{"formula": "V9O17", "sg": "P-1", "case": "+1.5% biaxial strain in the (001) plane, other dimensions held", "xc": "r²SCAN", "remark": "doubtful: the cells may differ in a second way, such as a distortion that only some of them made, so their differences needn't come from the stated change", "density of states within about 0.4 eV of the Fermi level [states/eV per atom]": 0.397, "largest spin moment on one atom [μB]": 1.304, "energy relative to the unstrained cell [meV/atom]": 7.259}
{"formula": "SbTeSe4", "sg": "C2/c", "case": "-0.75% (001) biaxial strain", "xc": "rev-vdW-DF2", "density of states within about 0.4 eV of the Fermi level [states/eV per atom]": 0.365, "energy relative to the unstrained cell [meV/atom]": 0.801, "mean in-plane stress, positive in tension [GPa]": -0.612}
{"formula": "TiWAl10", "sg": "P312", "case": "+1% (0001) biaxial strain", "xc": "rVV10", "density of states within about 0.4 eV of the Fermi level [states/eV per atom]": 0.513}
{"formula": "Au5Co", "sg": "Cmmm", "case": "spin polarisation off", "xc": "GGA-PBEsol", "density of states within about 0.4 eV of the Fermi level [states/eV per atom]": 1.308}
{"formula": "Ti8Si2C3N", "sg": "Cm", "case": "+1.5% shear strain between [001] and [010]", "xc": "HSEsol", "density of states within about 0.4 eV of the Fermi level [states/eV per atom]": 0.312, "energy relative to the unstrained cell [meV/atom]": 1.441, "shear stress [GPa]": 2.544}
{"formula": "Hf4Ag3Au5", "sg": "I4mm", "case": "lattice fixed to that of Ti4Ag3Au5", "xc": "MS0", "density of states within about 0.4 eV of the Fermi level [states/eV per atom]": 0.363}
{"formula": "TaNb3W2Mo6", "sg": "Immm", "case": "pressure: 3 GPa", "xc": "GGA-PBEsol", "density of states within about 0.4 eV of the Fermi level [states/eV per atom]": 0.503}
{"formula": "Si7C5Ge2", "sg": "R3m", "case": "pressure: 2 GPa", "xc": "r2SCAN+rVV10", "density of states within about 0.4 eV of the Fermi level [states/eV per atom]": 0.159}
{"formula": "V2Sn2S5Se3", "sg": "Pm", "xc": "HLE17", "density of states within about 0.4 eV of the Fermi level [states/eV per atom]": 0.502, "spin polarisation near the Fermi level [%]": 59.91, "largest spin moment on one atom [μB]": 1.804}
{"formula": "Nb4Ru4CN3", "sg": "Pmm2", "xc": "HSEsol", "density of states within about 0.4 eV of the Fermi level [states/eV per atom]": 0.356}
{"formula": "AuCu2GeTe4", "sg": "P1", "xc": "LDA", "density of states within about 0.4 eV of the Fermi level [states/eV per atom]": 0.429}
{"formula": "W2Mo2CrN5", "sg": "P3m1", "case": "P3m1 configuration, 4% heteroatomic pairs", "xc": "r²SCAN", "density of states within about 0.4 eV of the Fermi level [states/eV per atom]": 0.635, "energy relative to the P3m1 order with 9% unlike pairs [meV/atom]": 10.62}
{"formula": "CaLaGdCu6", "sg": "P-6m2", "xc": "r²SCAN", "density of states within about 0.4 eV of the Fermi level [states/eV per atom]": 0.581, "spin polarisation near the Fermi level [%]": 4.25, "largest spin moment on one atom [μB]": 7.234}
{"formula": "C10H6Br2AgI4N2", "sg": "P-1", "case": "pressure: 1 GPa", "xc": "MS1", "remark": "doubtful: the average over energy may be far from the value at the Fermi level itself, and can even change the other way", "density of states within about 0.4 eV of the Fermi level [states/eV per atom]": 0.113}
{"formula": "Y3P2Bi", "sg": "P-3m1", "case": "pressure: 4 GPa", "xc": "HSE06", "density of states within about 0.4 eV of the Fermi level [states/eV per atom]": 0.176}
{"formula": "LiCa5Cd5Sn", "sg": "Imm2", "xc": "HISS", "density of states within about 0.4 eV of the Fermi level [states/eV per atom]": 0.415}